First-principles data

When La4SnPS2 [P2/m, No. 10] is calculated with r2SCAN+rVV10, the DOS at the Fermi level (SOC included) is 0.36 per eV per atom.
We ran r²SCAN on Ba2Au3Ga4Ge [P-4m2, No. 115] and found that its DOS at the Fermi level (SOC included) is 0.50 per eV per atom.
We ran r²SCAN on NaNp2F8 [C2/m] and found that its DOS at the Fermi level (SOC included) is 0.73 per eV per atom.
We ran r²SCAN on WCrSi2 [P4mm, No. 99] and found that its DOS at the Fermi level (SOC included) is 0.27 per eV per atom and its SOC-corrected cohesive energy is 5.25 eV atom⁻¹.